First-principles data

| Crystal | Symmetry | System | Theory | Result |
|---|---|---|---|---|
| cubic GaP | #216 | P recoil, bonded to 4 Ga, 144-atom cell at 0 K, kicked along [1 0.08 0.09], 55° from pointing at a bonded neighbour, on a line that passes 1.4 Å from the Ga atom 4.3 Å ahead, one trajectory after a recoil of 15.7 eV | r2SCAN molecular dynamics | kinetic energy of the struck atom (at 435.12 fs) 0.13 eV; kinetic energy of the struck atom (at 654.26 fs) 0.44 eV |
| InGaAs2 | - | In recoil, CuAu-ordered zinc blende structure, bonded to 4 As, 144-atom cell at 0 K, kicked along [0.59 -0.24 1], 47° from pointing at a bonded neighbour, on a line that passes 1.1 Å from the As atom 4.7 Å ahead, one trajectory after a recoil of 13.1 eV | r2SCAN molecular dynamics | kinetic energy of the struck atom (at 834.42 fs) 0.58 eV; kinetic energy of the struck atom (at 1254.42 fs) 0.09 eV |